second transition state in the aqueous cleavage of the Hf-O bond of Hf(OH)3-OAl(OH)2(H2O) (a cluster model of doped or mixed HfO2) by HF with H3O⁺, 3 further explicit waters, etchant at 1 mol/L, its parts already together, a path on which the metal first binds the new group; at this point: Hf-O breaks by ωB97M-V/SMD//B3LYP-D4 -> bond order (Wiberg) of the Hf–O linkage to the departing fragment 0.10, intrinsic atomic orbital partial charge on the central hafnium atom 1.85 e, partial charge on the leaving oxygen from intrinsic atomic orbital analysis -0.90 e
the second transition state in the aqueous cleavage of the Hf-O bond of Hf(OH)3-OTi(OH)3 (a cluster model of doped or mixed HfO2) by H3PO4, 3 further explicit waters, etchant at 1 mol/L, a path on which the metal first binds the new group; at this point: 2 H transfers by ωB97M-V/SMD//B3LYP-D4 -> bond order (Wiberg) of the Hf–O linkage to the departing fragment 0.71, intrinsic atomic orbital partial charge on the central hafnium atom 1.74 e, partial charge on the leaving oxygen from intrinsic atomic orbital analysis -0.84 e
first transition state for Hf–O bond cleavage in Hf(OH)3-OHf(OH)3 (HfO2 cluster model) by HCl in water, 3 further explicit waters, etchant at 1 mol/L, its parts already together, a path on which the metal first binds the new group; at this point: Hf-Cl forms by ωB97M-V/SMD//B3LYP-D4 -> bond order (Wiberg) of the Hf–O linkage to the departing fragment 0.49, intrinsic atomic orbital partial charge on the central hafnium atom 1.71 e, partial charge on the leaving oxygen from intrinsic atomic orbital analysis -0.82 e, Wiberg index of the developing Hf···Cl bond 0.23
second intermediate in the aqueous cleavage of the Hf-O bond of Hf(OH)3-OZr(OH)3 (a cluster model of doped or mixed HfO2) by F⁻, 3 further explicit waters, etchant at 1 mol/L, a path on which the metal first binds the new group; at this point: with the bond whole and a new group other than water on the metal by ωB97M-V/SMD//B3LYP-D4 -> bond order (Wiberg) of the Hf–O linkage to the departing fragment 0.46, intrinsic atomic orbital partial charge on the central hafnium atom 1.73 e, partial charge on the leaving oxygen from intrinsic atomic orbital analysis -0.83 e, Wiberg index of the Hf–F bond just formed 0.55
first transition state in the aqueous cleavage of the Hf-O bond of Hf(OH)3-OTi(OH)3 (a cluster model of doped or mixed HfO2) by HF, 3 further explicit waters, etchant at 1 mol/L, a path on which the metal first binds the new group; at this point: Hf-F forms by ωB97M-V/SMD//B3LYP-D4 -> bond order (Wiberg) of the Hf–O linkage to the departing fragment 0.62, intrinsic atomic orbital partial charge on the central hafnium atom 1.73 e, partial charge on the leaving oxygen from intrinsic atomic orbital analysis -0.77 e, Wiberg index of the developing Hf···F bond 0.12
second intermediate in the aqueous cleavage of the Hf-O bond of Hf(OH)3-OHf(OH)3 (a cluster model of HfO2) by NH2OH (by its O), 3 further explicit waters, etchant at 1 mol/L, a path on which the metal first binds the new group; at this point: with the bond whole and a new group other than water on the metal by ωB97M-V/SMD//B3LYP-D4 -> bond order (Wiberg) of the Hf–O linkage to the departing fragment 0.46, intrinsic atomic orbital partial charge on the central hafnium atom 1.71 e, partial charge on the leaving oxygen from intrinsic atomic orbital analysis -0.82 e
first intermediate in the aqueous cleavage of the Hf-O bond of Hf(OH)3-OY(OH)2(H2O) (a cluster model of doped or mixed HfO2) by HF with H3O⁺, 3 further explicit waters, etchant at 1 mol/L, its parts already together, a path on which the metal first binds the new group; at this point: with the bond whole and a new group other than water on the metal by ωB97M-V/SMD//B3LYP-D4 -> bond order (Wiberg) of the Hf–O linkage to the departing fragment 0.49, intrinsic atomic orbital partial charge on the central hafnium atom 1.74 e, partial charge on the leaving oxygen from intrinsic atomic orbital analysis -0.81 e, Wiberg index of the Hf–F bond just formed 0.62
second saddle point on the path by which F⁻ cleaves the Hf–O bond of the HfO2 model compound Hf(OH)3-OHf(OH)3 in water, 1 further explicit water, etchant at 1 mol/L, a path on which the metal first binds the new group; at this point: H transfer by ωB97M-V/SMD//B3LYP-D4 -> bond order (Wiberg) of the Hf–O linkage to the departing fragment 0.67, intrinsic atomic orbital partial charge on the central hafnium atom 1.80 e, partial charge on the leaving oxygen from intrinsic atomic orbital analysis -0.88 e
third intermediate in the aqueous cleavage of the Hf-O bond of Hf(OH)3-OZr(OH)3 (a cluster model of doped or mixed HfO2) by HF2⁻, 3 further explicit waters, etchant at 1 mol/L, a path on which the metal first binds the new group; at this point: with the bond whole and a new group other than water on the metal by ωB97M-V/SMD//B3LYP-D4 -> bond order (Wiberg) of the Hf–O linkage to the departing fragment 0.50, intrinsic atomic orbital partial charge on the central hafnium atom 1.76 e, partial charge on the leaving oxygen from intrinsic atomic orbital analysis -0.84 e
intermediate state in Hf-O bond cleavage by HCl(aq) in HfO2 modeled as the cluster Hf(OH)3-OHf(OH)3, 3 further explicit waters, etchant at 1 mol/L, its parts already together, a path on which the metal first binds the new group; at this point: with the bond whole and a new group other than water on the metal by ωB97M-V/SMD//B3LYP-D4 -> bond order (Wiberg) of the Hf–O linkage to the departing fragment 0.44, intrinsic atomic orbital partial charge on the central hafnium atom 1.62 e, partial charge on the leaving oxygen from intrinsic atomic orbital analysis -0.82 e, Wiberg index of the Hf–Cl bond just formed 0.60
first transition state in the aqueous cleavage of the Hf-O bond of Hf(OH)3-OY(OH)2(H2O) (a cluster model of doped or mixed HfO2) by HCl, 3 further explicit waters, etchant at 1 mol/L, its parts already together, a path on which the metal first binds the new group; at this point: Hf-Cl forms by ωB97M-V/SMD//B3LYP-D4 -> bond order (Wiberg) of the Hf–O linkage to the departing fragment 0.50, intrinsic atomic orbital partial charge on the central hafnium atom 1.68 e, partial charge on the leaving oxygen from intrinsic atomic orbital analysis -0.82 e, Wiberg index of the developing Hf···Cl bond 0.22
fifth transition state in the aqueous cleavage of the Hf-O bond of Hf(OH)3-OHf(OH)3 (a cluster model of HfO2) by H2O2 (keeping its O-O bond), 3 further explicit waters, etchant at 1 mol/L, a path on which the metal first binds the new group; at this point: Hf-O breaks by ωB97M-V/SMD//B3LYP-D4 -> bond order (Wiberg) of the Hf–O linkage to the departing fragment 0.09, intrinsic atomic orbital partial charge on the central hafnium atom 1.73 e, partial charge on the leaving oxygen from intrinsic atomic orbital analysis -0.70 e
TS3 for Hf–O bond cleavage in Hf(OH)3-OHf(OH)3 (HfO2 cluster model) by aqueous HF2⁻, 3 further explicit waters, etchant at 1 mol/L, a path on which the metal first binds the new group; at this point: Hf-F forms by ωB97M-V/SMD//B3LYP-D4 -> bond order (Wiberg) of the Hf–O linkage to the departing fragment 0.47, intrinsic atomic orbital partial charge on the central hafnium atom 1.83 e, partial charge on the leaving oxygen from intrinsic atomic orbital analysis -0.83 e, Wiberg index of the developing Hf···F bond 0.10
second intermediate in the aqueous cleavage of the Hf-O bond of Hf(OH)3-OTi(OH)3 (a cluster model of doped or mixed HfO2) by HF2⁻, 3 further explicit waters, etchant at 1 mol/L, a path on which the metal first binds the new group; at this point: with the bond whole and a new group other than water on the metal by ωB97M-V/SMD//B3LYP-D4 -> bond order (Wiberg) of the Hf–O linkage to the departing fragment 0.62, intrinsic atomic orbital partial charge on the central hafnium atom 1.76 e, partial charge on the leaving oxygen from intrinsic atomic orbital analysis -0.78 e
first intermediate in the aqueous cleavage of the Hf-O bond of Hf(OH)3-OSi(OH)3 (a cluster model of a silicate of Hf) by HCl, 3 further explicit waters, etchant at 1 mol/L, its parts already together, a path on which the metal first binds the new group; at this point: with the bond whole and a new group other than water on the metal by ωB97M-V/SMD//B3LYP-D4 -> bond order (Wiberg) of the Hf–O linkage to the departing fragment 0.74, intrinsic atomic orbital partial charge on the central hafnium atom 1.63 e, partial charge on the leaving oxygen from intrinsic atomic orbital analysis -0.95 e, Wiberg index of the Hf–Cl bond just formed 0.66
first intermediate in the aqueous cleavage of the Hf-O bond of Hf(OH)3-OSi(OH)3 (a cluster model of a silicate of Hf) by HF, 3 further explicit waters, etchant at 1 mol/L, a path on which the metal first binds the new group; at this point: with the bond whole and a new group other than water on the metal by ωB97M-V/SMD//B3LYP-D4 -> bond order (Wiberg) of the Hf–O linkage to the departing fragment 0.70, intrinsic atomic orbital partial charge on the central hafnium atom 1.77 e, partial charge on the leaving oxygen from intrinsic atomic orbital analysis -0.98 e, Wiberg index of the Hf–F bond just formed 0.63
the third transition state in the aqueous cleavage of the Hf-O bond of Hf(OH)3-OZr(OH)3 (a cluster model of doped or mixed HfO2) by F⁻, 3 further explicit waters, etchant at 1 mol/L, a path on which the metal first binds the new group; at this point: Hf-O breaks by ωB97M-V/SMD//B3LYP-D4 -> bond order (Wiberg) of the Hf–O linkage to the departing fragment 0.07, intrinsic atomic orbital partial charge on the central hafnium atom 1.80 e, partial charge on the leaving oxygen from intrinsic atomic orbital analysis -0.88 e
third transition state in the aqueous cleavage of the Hf-O bond of Hf(OH)3-OSi(OH)3 (a cluster model of a silicate of Hf) by H3PO4, 3 further explicit waters, etchant at 1 mol/L, a path on which the metal first binds the new group; at this point: Hf-O breaks by ωB97M-V/SMD//B3LYP-D4 -> bond order (Wiberg) of the Hf–O linkage to the departing fragment 0.07, intrinsic atomic orbital partial charge on the central hafnium atom 1.77 e, partial charge on the leaving oxygen from intrinsic atomic orbital analysis -0.91 e
first transition state in the aqueous cleavage of the Hf-O bond of Hf(OH)3-OTi(OH)3 (a cluster model of doped or mixed HfO2) by F⁻, 3 further explicit waters, etchant at 1 mol/L, a path on which the metal first binds the new group; at this point: Hf-F forms by ωB97M-V/SMD//B3LYP-D4 -> bond order (Wiberg) of the Hf–O linkage to the departing fragment 0.66, intrinsic atomic orbital partial charge on the central hafnium atom 1.76 e, partial charge on the leaving oxygen from intrinsic atomic orbital analysis -0.78 e, Wiberg index of the developing Hf···F bond 0.06
second intermediate in the aqueous cleavage of the Hf-O bond of Hf(OH)3-OAl(OH)2(H2O) (a cluster model of doped or mixed HfO2) by H2O2 (keeping its O-O bond), 3 further explicit waters, etchant at 1 mol/L, a path on which the metal first binds the new group; at this point: with the bond whole and a new group other than water on the metal by ωB97M-V/SMD//B3LYP-D4 -> bond order (Wiberg) of the Hf–O linkage to the departing fragment 0.39, intrinsic atomic orbital partial charge on the central hafnium atom 1.72 e, partial charge on the leaving oxygen from intrinsic atomic orbital analysis -0.87 e
the transition state in the aqueous cleavage of the Hf-O bond of Hf(OH)3-OY(OH)2(H2O) (a cluster model of doped or mixed HfO2) by acid hydrolysis with H3O⁺, 3 further explicit waters, etchant at 1 mol/L, hydrolysis; at this point: Hf-O breaks and H transfer by ωB97M-V/SMD//B3LYP-D4 -> bond order (Wiberg) of the Hf–O linkage to the departing fragment 0.08, intrinsic atomic orbital partial charge on the central hafnium atom 1.79 e, partial charge on the leaving oxygen from intrinsic atomic orbital analysis -0.84 e
the second intermediate in the aqueous cleavage of the Hf-O bond of Hf(OH)3-OTi(OH)3 (a cluster model of doped or mixed HfO2) by HF, 3 further explicit waters, etchant at 1 mol/L, a path on which the metal first binds the new group; at this point: with the bond whole and a new group other than water on the metal by ωB97M-V/SMD//B3LYP-D4 -> bond order (Wiberg) of the Hf–O linkage to the departing fragment 0.41, intrinsic atomic orbital partial charge on the central hafnium atom 1.78 e, partial charge on the leaving oxygen from intrinsic atomic orbital analysis -0.80 e, Wiberg index of the Hf–F bond just formed 0.68
intermediate in the aqueous cleavage of the Hf-O bond of Hf(OH)3-OY(OH)2(H2O) (a cluster model of doped or mixed HfO2) by HCl, 3 further explicit waters, etchant at 1 mol/L, its parts already together, a path on which the metal first binds the new group; at this point: with the bond whole and a new group other than water on the metal by ωB97M-V/SMD//B3LYP-D4 -> bond order (Wiberg) of the Hf–O linkage to the departing fragment 0.48, intrinsic atomic orbital partial charge on the central hafnium atom 1.62 e, partial charge on the leaving oxygen from intrinsic atomic orbital analysis -0.82 e, Wiberg index of the Hf–Cl bond just formed 0.49
the second transition state in the aqueous cleavage of the Hf-O bond of Hf(OH)3-OHf(OH)3 (a cluster model of HfO2) by HF with H3O⁺, 3 further explicit waters, etchant at 1 mol/L, its parts already together, a path on which the metal first binds the new group; at this point: Hf-O breaks by ωB97M-V/SMD//B3LYP-D4 -> bond order (Wiberg) of the Hf–O linkage to the departing fragment 0.05, intrinsic atomic orbital partial charge on the central hafnium atom 1.86 e, partial charge on the leaving oxygen from intrinsic atomic orbital analysis -0.83 e